Computed values

Task: estimate the HSE06 (partly with r2SCAN force constants) + T-matrix and Boltzmann transport result for Ca on the C site (Ca_C) in 4H-SiC (4H structure, off-center Ca_C(h) with charge +2, phonon scattering by carriers excluded, direction-averaged) (remark: the same calculation in r2SCAN missed its lab check on dopants that give free carriers; the defect's scattering is probably a little low; may not be converged in the phonon mesh; rough, as it's largely extrapolated to long waves; rough, as its electronic state depends on the k-points).
Answer: lattice thermal conductivity at 300 K (1e21 defects/cm³) 54.1 W/(m K)

Task: estimate the HSE06-D3(BJ)//r2SCAN+rVV10 result for the etch step *OH + *OH → *O + H2O(g) (H2O forming from OH and a neighbouring OH; once the site has reacted with 2 HBr) on pristine monoclinic WO3(001) (1.08 nm² surface cell) (remark: not checked against measurements; the initial surface may have a lower form).
Answer: activation barrier 0.75 eV and reverse barrier (from the adsorbed products) 1.14 eV

Q: What does HISS give for interstitial H near the HfO2/GaAs(001) interface, the GaAs being Ga-terminated (0.7 Å into the amorphous HfO2 from interface 2, the lower cation-terminated (001) face of GaAs against HfO2, bonded to 1 O at charge +1, bonded to 1 O at charge -1, Fermi level at the VBM of GaAs, against H2 molecules) (remark: one site in one model; the H stays a proton, with its electrons on the stack's own atoms; not checked against measurements)?
A: The formation energy (charge 0) is 0.54 eV and the formation energy (charge -1) is 1.79 eV.

Task: estimate the RPBE on r2SCAN+rVV10 geometries result for a ferroelectric Pca2_1 HfO2(001) film sandwiched between W(110) electrodes under short-circuit conditions (8 cation planes thick, bcc W strained to fit the film, abrupt single-domain model, polarization counted from cubic fluorite, with 1 O added for each outermost cation at its top interface, polarized away from the top interface) (remark: not checked against measurements; includes any change in the interface's reconstruction).
Answer: energy change from the stoichiometric interface (relative to O2 at 0 K, uncorrected) -3.34 eV per O added

Q: What does r2SCAN ΔSCF on r2SCAN+rVV10 geometries give for a Sb atom (bonded to 3 Cu of the surface) of reacted SbBr3 (split into Sb (on Cu) and 3 × Br (on Cu)) on Cu(111) (clean surface) (surface concentration Γ = 1.14 nm⁻²) (remark: not checked against measurements; other products may be lower)?
A: The core-level Sb 3d5/2 binding-energy shift (relative to Sb bonded to 3 Br in gaseous SbBr3, after adding the adsorbate-free surface's work function) is -5.47 eV, the initial-state part of the Sb 3d5/2 shift (relative to Sb bonded to 3 Br in gaseous SbBr3, after adding the adsorbate-free surface's work function) is -2.07 eV and the final-state (screening) part of the Sb 3d5/2 shift (relative to Sb bonded to 3 Br in gaseous SbBr3, after adding the adsorbate-free surface's work function) is -3.40 eV.

Q: What does r2SCAN on HSE06 geometries give for Ni on the La site (Ni_La) in hexagonal La2O3 (charge -2, spin 1/2, about C1 symmetry, nucleus: O with 1 Ni at 2.10 Å and 5 La at 2.58 to 2.84 Å, 2.1 Å from the atom with the most spin) (remark: in a test radical the isotropic part was over 25% off the all-electron value)?
A: The isotropic ¹⁷O hyperfine coupling a is -33.0 MHz and the axial ¹⁷O hyperfine coupling b (A∥ = a + 2b) is -10.6 MHz.

Q: What does r2SCAN ΔSCF on r2SCAN+rVV10 geometries give for a Zn atom (in C2H5Zn; bonded to C, and to 3 F of the surface) of reacted ZnEt2 (split into C2H5Zn (on F) and C2H5 (on Al)) on AlN(0001) with a 3:4 ratio of adsorbed F to top-layer Al (surface concentration Γ = 1.00 nm⁻²) (remark: not checked against measurements; the slab has an unscreened polarization field; other products may be lower)?
A: The core-level Zn 2p3/2 binding-energy shift (relative to Zn bonded to 2 C in gaseous ZnEt2) is -0.54 eV, the initial-state part of the Zn 2p3/2 shift (relative to Zn bonded to 2 C in gaseous ZnEt2) is -0.32 eV and the final-state (screening) part of the Zn 2p3/2 shift (relative to Zn bonded to 2 C in gaseous ZnEt2) is -0.22 eV.

Task: estimate the HSE result for the Li-Hf pair (Li_i–Hf_Si) in low quartz (SiO2) (charge 0, spin 1/2, about C2 symmetry, nucleus: O with 2 Si at 1.61 Å, 3.43 Å from the atom with the most spin, mean of 2 alike) (remark: this charge is never the stable one).
Answer: principal ¹⁷O hyperfine value (smallest in size) -21.6 MHz, principal ¹⁷O hyperfine value (middle in size) -21.7 MHz, principal ¹⁷O hyperfine value (largest in size) -25.1 MHz and core-polarization part of the isotropic ¹⁷O hyperfine coupling 0.33 MHz

Task: estimate the r2SCAN molecular dynamics result for the recoil ejection of HfF from the surface of m-HfO2(-111) bearing 2.3 nm⁻² terminal and 2.3 nm⁻² bridging OH, then with F substituted for OH at 3.1 nm⁻² (single trajectory, E_recoil = 22.49 eV, HfF with its bridging ligands kicked collectively along the outward normal, 6 Hf–O + 1 F–Hf bonds to the surface, Hf depth 2.66 Å below the top atom, cell area 1.31 nm², 0 K, leaving fragment = kicked atoms + ligands still attached − any lost) (remark: may be off, as the trajectory didn't conserve energy well).
Answer: force pulling the departing fragment back (at 11.8 fs) 6.16 eV/Å, force pulling the departing fragment back (at 23.8 fs) 6.20 eV/Å, force pulling the departing fragment back (at 35.8 fs) 5.68 eV/Å, force pulling the departing fragment back (at 49.3 fs) 4.49 eV/Å, force pulling the departing fragment back (at 65.8 fs) 2.71 eV/Å and force pulling the departing fragment back (at 82.3 fs) 3.20 eV/Å

Q: What does GGA-PBEsol give for a single Zn atom adsorbed on monolayer MoTe2 (adsorbed without reacting with the surface) (remark: the same calculation in r2SCAN+rVV10 missed its lab check)?
A: The binding energy against the free atom (positive if bound) is 0.20 eV.

Task: estimate the LAK on r2SCAN geometries result for an O atom (bonded to 2 In and 1 Zn at 1.94 to 2.17 Å) in amorphous indium zinc oxide with an atomic In:Zn ratio of 1:5 (melt-quench model no. 5, without defects) (remark: such values missed their lab check; a learned potential made the glass).
Answer: quadrupole coupling C_Q of ¹⁷O 3.53 MHz

Task: estimate the HSE06-D3(BJ)//r2SCAN+rVV10 result for the reaction O-H* + O-In(acac)2* → (O)2In(acac)* + Hacac (later ligand exchange; following O-H* + In(acac)3 → O-In(acac)2* + Hacac; the grafted In is bonded to one O and one OH of the surface) on bixbyite-structure In2O3(111) surface hydroxylated with 3.4 bridge-bonded OH per nm² (1.78 nm² surface cell) (remark: r2SCAN+rVV10 missed its lab check on barriers; a higher saddle may lie on the way; may be largely strain).
Answer: activation barrier 2.17 eV, reverse barrier (from the adsorbed products) 0.61 eV and overall barrier (largest rise from any state to a later one, desorption included) 2.57 eV

Task: estimate the rev-vdW-DF2 result for an ordered monolayer of the carboxylic acid C12H24O2 (R-COOH → RCOO* + ½ H2, R = undecyl) on unmodified nickel (111) (surface density 4.81 molecules per nm², 1 in each cell) (remark: not checked against measurements).
Answer: reaction energy per molecule (from the uncoated surface and the gas, negative if favourable) -1.72 eV, reaction energy per area (from the uncoated surface and the gas, negative if favourable) -8.3 eV/nm² and work function of the uncoated surface 5.36 eV

Task: estimate the LC-ωPBE-D3(BJ)/SMD//B3LYP-D4 result for the Ga-O bond-breaking reaction in wet etching of Ga silicate (cluster model [Ga(OH)3-OSi(OH)3]⁻) by aqueous H3PO4 (3 additional explicit H₂O, etchant at 1 mol L⁻¹, path starting with binding of the new group at the metal center) (remark: this method missed its lab check; the change with temperature is unreliable; the metal has fewer neighbors than in many solids, so may react far more easily than its film; the metal may hold too few waters; ωB97M-V's barriers on metals are below measured ones; forms with a further bridge, which can be much lower, were left out).
Answer: log10 of the Eyring rate per bond in s⁻¹ (80 °C, 1 mol/L of etchant) 7.1 and log10 of the Eyring rate per bond in s⁻¹ (160 °C, 1 mol/L of etchant) 8.1

Task: estimate the HSE result for Si on Bi's site in BiSbTe3 (space group P2/m) (an ordered alloy) (remark: an unsure finite-size correction; spin-orbit coupling matters here, and is left out; this method missed its lab check).
Answer: transition level above valence band (+1/-1) 0.15 eV and transition level below conduction band (+1/-1) 0.48 eV

Task: estimate the LAK on r2SCAN geometries result for a Ga atom (bonded to 4 O at 1.81 to 1.87 Å) in amorphous In-Ga-Zn oxide (In:Ga:Zn = 1:4:1) (defect-free, quenched sample 3) (remark: such values missed their lab check; a learned potential made the glass; the sign means little, as η is near 1).
Answer: quadrupole coupling C_Q of ⁷¹Ga -11.1 MHz

Q: What does HSE06 on r2SCAN geometries give for a Ga atom (bonded to 4 O; 2.36 Å from the defect) at interstitial H (charge -1; as a hydroxyl; nearest metals Ga at 2.4 Å, Ga at 2.6 Å, Ga at 2.7 Å, Ga at 2.7 Å and Ga at 2.8 Å) in amorphous indium gallium oxide with an atomic In:Ga ratio of 1:5 (remark: such values missed their lab check; a learned potential made the glass; metals trap two of the electrons, and in HSE06 such forms are almost never as stable as charge +1)?
A: The quadrupole coupling C_Q of ⁷¹Ga is -15.1 MHz.

Task: estimate the HSE result for Re on Ti's site in tetragonal SrTiO3 (space group I4/mcm) (charge 0, spin 3/2, about C4h symmetry, nucleus: O with 1 Ti at 1.93 Å, 1 Re at 1.99 Å and 4 Sr at 2.78 to 2.80 Å, 1.99 Å from the atom with the most spin, mean of 6 alike) (remark: some of the distortion may be the host's own).
Answer: isotropic ¹⁷O hyperfine coupling a 0.78 MHz, axial ¹⁷O hyperfine coupling b (A∥ = a + 2b) 2.07 MHz, quadrupole coupling eQVzz/h of ¹⁷O -2.73 MHz, field-gradient asymmetry η 0.01, net spin on the atom (in its Voronoi cell) 0.098 electrons and net p spin on the atom (in its PAW sphere) 0.037 electrons

Task: estimate the PBEsol (partly with r2SCAN force constants) + T-matrix and Boltzmann transport result for La on Ga's site in alpha-Ga2O3 (space group R-3c) (neutral, La relaxed off the site, 1e20 defects/cm³, 300 K, relaxation-time approximation) (remark: the same calculation in r2SCAN missed its lab check; the change in the bonds probably reaches beyond the atoms calculated).
Answer: phonon frequency (below which 50% of the heat is carried) 2.3 THz and phonon mean free path (below which 50% of the heat is carried) 55 nm

Task: estimate the r2SCAN+rVV10//rev-vdW-DF2 result for CH3C(ads) on the mixed Ni–Si termination of NiSi(010) (unit cell edges b < a < c) (remark: the same calculation in rev-vdW-DF2 missed its lab check).
Answer: formation energy (against CH4(g) and H2(g)) 1.53 eV

Task: estimate the HSE result for the Mg-Ge pair (Mg_C–Ge_C) in diamond (C) (overall spin moment 0 μB when the defect charge is 0, 1 μB when it is -1) (remark: it has rearranged away from the named sites; such values missed their lab check).
Answer: emission width at 0 K (hole capture at charge -1) 0.50 eV

Task: estimate the r2SCAN+rVV10 result for one adsorbed Au atom on an Pt(100) substrate (remark: this method missed its lab check on metal adatoms).
Answer: adsorption energy from the free atom (negative if bound) -4.002 eV

Task: estimate the r2SCAN+rVV10 with spin–orbit coupling result for Rh on Pt's site beside a vacancy of Se in free-standing monolayer 1T-PtSe2 (remark: such values missed their lab check).
Answer: transition level above valence band (+1/0) -0.14 eV, transition level below conduction band (+1/0) 1.53 eV, transition level relative to the vacuum level (+1/0) -5.89 eV, transition level above valence band (0/-1) 0.79 eV, transition level below conduction band (0/-1) 0.61 eV and transition level relative to the vacuum level (0/-1) -4.97 eV

Task: estimate the ωB97M-V//ωB97X-D3(BJ) result for the vapor-phase protonolysis Rh(C5H4Et)(CO)2 + HCl → RhCl(CO)2 + C5H5Et (EtCpH: 1-ethylcyclopentadiene).
Answer: Eckart tunneling factor at the highest transition state (100 °C) 1, Eckart tunneling factor at the highest transition state (200 °C) 1, Eckart tunneling factor at the highest transition state (300 °C) 1 and Eckart tunneling factor at the highest transition state (400 °C) 1